[PBEsol] Ag3SiTe4 (space group I-42m), on the lattice of Cu3SiTe4: mean distance to the closest neighbouring atom = 2.485 Å, avg. NN distance at the Ag site (4 neighbors) = 2.570 Å
[PBEsol] HfAl2CdO6 (space group P-6m2): DOS within ~0.2 eV of EF = 0.095 states/eV per atom
[r2SCAN-L] MoTi2Ge2Si4 (space group C222) (remark: doubtful: it includes the strain energy of another functional's geometry): formation energy per atom = -0.33 eV per atom
[PBEsol0] MoLu6O12 (space group R-3), at the lattice parameters of Sc6MoO12: theoretical Eg^dir = 4.204 eV, GH = 95.98 GPa, Young's modulus (Voigt–Reuss–Hill average) = 259.0 GPa, single-crystal elastic constant C11 = 425.9 GPa, single-crystal elastic constant C12 = 266.1 GPa, single-crystal elastic constant C13 = 189.8 GPa
[PBEsol] NiSeS (space group P2_13): R(589 nm) = 55.33 %, real part of the complex refractive index at 589 nm = 3.475, imaginary part of the refractive index at 589 nm = 3.330, real part of the complex refractive index at 193 nm = 1.680, imaginary part of the refractive index at 193 nm = 1.383
[SCAN0] Bi4Ag2Mg2Sr3 (space group P-3m1), under biaxial strain of -1.2% in the (0001) plane: theoretical Eg^dir = 0.901 eV
[PBEsol+SOC] InNiLa2Mg (space group P4/mmm), shear strain of +3% between the [110] and [001] directions: DOS within ~0.2 eV of EF = 0.836 states/eV per atom, strain energy per atom = 1.679 meV atom⁻¹, τ_shear = 0.660 GPa
[r2SCAN] C8H6N2S6 (space group P2_1/c), P = 2 GPa: electron band mass = 0.51 m_e
[r2SCAN] CrZr4CN4 (space group Imm2) (remark: doubtful: it includes the strain energy of another functional's geometry): formation energy per atom = -1.55 eV per atom
[PBEsol+DMFT] Ga2Cr5C3 (space group R-3m): largest local d moment surviving at long times in the paramagnet = 0.514 Bohr magnetons, max. instantaneous d moment = 1.978 Bohr magnetons, effective mass enhancement = 1.422
[r2SCAN+rVV10] PdFeB2 (space group Imma), at the lattice parameters of FeNiB2: DOS within ~0.2 eV of EF = 0.300 states/eV per atom, degree of spin polarisation around EF = -40.79 %, maximum local spin moment = 1.072 Bohr magnetons
[MACE-MPA-0 (machine-learned potential)] Cs6O2ClBr (space group Cmmm): GH = 8.01 GPa, Young's modulus (Voigt–Reuss–Hill average) = 20.77 GPa, polycrystalline Poisson's ratio ν (Hill average) = 0.296, polycrystalline P-wave velocity = 2.601 km s⁻¹, aggregate shear-wave velocity VS = 1.399 km s⁻¹, θD from the mean sound velocity = 137.9 K
[r2SCAN] Pb4CdSe5 (space group I4/mmm): θD from the mean sound velocity = 194.2 K
[PBEsol] Bi2ZnHf6 (space group P-62m): DOS within ~0.2 eV of EF = 0.423 states/eV per atom, GH = 59.86 GPa, Young's modulus (Voigt–Reuss–Hill average) = 153.4 GPa, single-crystal elastic constant C11 = 201.3 GPa, single-crystal elastic constant C12 = 88.87 GPa, single-crystal elastic constant C13 = 80.70 GPa
[r2SCAN] B19 PdTi (space group Pmma), -3.6% uniaxial deformation along [100]: maximum first-shell Ti–neighbour separation r_max = 2.979 Å, average Poisson strain = 1.390 %
[HISS] VZr2HfTe8 (space group P2/m): maximum local spin moment = 2.115 Bohr magnetons